Calculated properties

[r2SCAN meta-GGA] TaAu6Ni in P4/mmm: average volume per atom = 16.7 Å3/atom
[r2SCAN meta-GGA] Ni3Si in Fm-3m, on the lattice of Fe3Si: density of states within about 0.2 eV of the Fermi energy = 0.692 states/eV per atom, average Fermi velocity = 4.462 10⁵ m/s, elastic stiffness c11 = 160.8 GPa, elastic stiffness c12 = 181.3 GPa, elastic stiffness c44 = 94.72 GPa, maximum local spin moment = 0.000 Bohr magnetons
[r2SCAN+D3(BJ)] C22H10Cl4N2 in P-1 (remark: doubtful): hole effective mass (harmonic mean over directions) = 2.904 m₀
[HSE06 hybrid DFT] Al3CuRh2 in P4/mmm, tetragonal (remark: doubtful: it includes the strain energy of another functional's geometry): formation energy per atom = -0.99 eV per atom
[DD-RSH-CAM] GeFBr in P21/m, on the lattice of SnFBr: theoretical direct gap E_g,dir = 5.277 eV
[EAM (force field)] Mo16AgAu in C2/m, -1.6% uniaxial strain along [100]: average volume per atom = 15.8 Å3/atom
[MACE-MPA-0 (machine-learned potential)] CrMg3N4 in C2/m, monoclinic: Hill shear modulus = 50.43 GPa, VRH Young's modulus = 131.2 GPa, Poisson's ratio (Hill) = 0.301, polycrystalline longitudinal sound velocity = 7.494 km s⁻¹, polycrystalline transverse sound velocity = 3.999 km s⁻¹, elastic Debye temperature θ_D = 582.4 K
[mTASK] CO2 in Pnma, orthorhombic: hole effective mass (harmonic mean over directions) = 4.086 m₀